Calculated properties

NbP2Se6 (P1) by r2SCAN+rVV10 and HSE06 (remark: signs depend on the cell's orientation) -> d31 0.3 pC/N, d32 0.1 pC/N, d33 -0.2 pC/N, d34 1.1 pC/N, d35 -0.5 pC/N, d36 -2.7 pC/N
VAlSr₂O₅ (Ima2) by r2SCAN+U and HSE06 (remark: signs depend on the cell's orientation) -> d15 -6.0 pC/N, d24 -2.4 pC/N, d31 -3.4 pC/N, d32 -0.5 pC/N, d33 2.0 pC/N
half-Heusler SnAuEr (F-43m) by DFT-r2SCAN (remark: signs depend on the cell's orientation) -> d14 7.1 pC/N
HgAg₂GeTe₂S₂ (C2) by r2SCAN+rVV10 and r2SCAN (remark: signs depend on the cell's orientation) -> d14 8.4 pC/N, d16 -17.6 pC/N, d21 -3.1 pC/N, d22 -2.3 pC/N, d23 5.4 pC/N, d25 13.1 pC/N
bulk Janus 2H-MoSeS by r2SCAN+rVV10 and r2SCAN (remark: signs depend on the cell's orientation) -> d15 3.3 pC/N, d31 -0.1 pC/N, d33 5.4 pC/N
InHoBa₂Se₅ (Cmc2₁) by r2SCAN+rVV10 and r2SCAN (remark: signs depend on the cell's orientation) -> d15 1.3 pC/N, d24 6.0 pC/N, d31 -1.0 pC/N, d32 5.7 pC/N, d33 -1.0 pC/N
TaAl₃Sr₃Si₂O₁₄ (P321) by DFT-r2SCAN (remark: signs depend on the cell's orientation) -> d11 -4.2 pC/N, d14 0.1 pC/N
Al₃GaN₄ (Pmn2₁) by DFT-r2SCAN (remark: signs depend on the cell's orientation) -> d15 -2.8 pC/N, d24 -2.8 pC/N, d31 -1.8 pC/N, d32 -1.8 pC/N, d33 4.0 pC/N
C₄H₁₂BKO₁₂Sr (P1) by r2SCAN+rVV10 and r2SCAN (remark: signs depend on the cell's orientation) -> d11 -0.3 pC/N, d12 -5.4 pC/N, d13 5.9 pC/N, d14 -9.5 pC/N, d15 -5.8 pC/N, d16 -7.9 pC/N
BiCs₃Se₃ (P2₁3) by r2SCAN+rVV10 and r2SCAN (remark: signs depend on the cell's orientation) -> d14 1.7 pC/N
SnBe₂SiP₄ (I-4) by DFT-r2SCAN (remark: signs depend on the cell's orientation) -> d14 -1.2 pC/N, d15 -0.3 pC/N, d31 -0.4 pC/N, d36 -0.7 pC/N
Ga₂Cu₂TeS₃ (C2) by DFT-r2SCAN (remark: signs depend on the cell's orientation) -> d34 -0.4 pC/N, d36 0.4 pC/N